Simulation summary

Task: estimate the B3LYP-D4/C-PCM with 12 explicit outer waters result for the aqueous [Cu(C₃H₄N₂)(H₂O)₂]⁺ ion (T-shaped, singlet, ligand bound by 1 ring N, protonated at ring N; ligand, in any protonation state: imidazole) (remark: a structure keeps a stray imaginary mode).
Answer: mean copper–ring nitrogen bond length 1.897 Å, mean Cu–O(H2O) bond length 2.187 Å, number of hydrogen bonds accepted from the solute by outer-shell water molecules 5 and number of solute–outer water hydrogen bonds with the solute as acceptor 2